Computed values

## SrNbNO2 in I4cm, -0.5% uniaxial strain along [110]
DFT-HSE06 results
mean transverse strain: 0.170 %